First-principles data

DFT (PBEsol) gives Zr6Sn2O (Fm-3m) (on the lattice of Ti6Sn2O) a DOS within ~0.2 eV of E_F of 0.996 states/eV per atom. r²SCAN+SOC predicts that CaLa₂Ga₃ (P4/mmm) has a DOS within ~0.2 eV of E_F of 0.680 states/eV per atom. DFT (PBEsol) gives LaYAgAl (P4mm) a DOS within ~0.2 eV of E_F of 0.743 states/eV per atom, an average band velocity magnitude at E_F of 3.074 10⁵ m/s, a G_H of 26.99 GPa, a VRH-averaged elastic modulus E of 70.64 GPa, an elastic stiffness coefficient c11 of 80.44 GPa and an elastic stiffness coefficient c12 of 44.02 GPa. DFT (PBEsol) predicts that AuMgCuZn (F4̄3m) (using the AuAgCuZn cell parameters) has a DOS within ~0.2 eV of E_F of 0.258 states/eV per atom, an average band velocity magnitude at E_F of 12.67 10⁵ m/s, an unscreened plasma energy averaged over polarisation directions of 8.676 eV and a direction-averaged ρλ of 8.365 10⁻¹⁶ Ω m².